{"compound": "SnGeSeTe", "space_group": "P3m1, No. 156", "system": "neutral Te vacancy (VTe) (site 1 of 3), supercell size: 48 atoms", "method": "r2SCAN", "average outward relaxation of the first-neighbor shell around the defect [Å]": -0.162, "greatest distance moved by any host atom [Å]": 0.277}
{"compound": "V5Ga3", "space_group": "I-4m2, No. 119", "method": "PET-OMAD-S (machine-learned potential)", "average volume per atom [Å³/atom]": 13.4}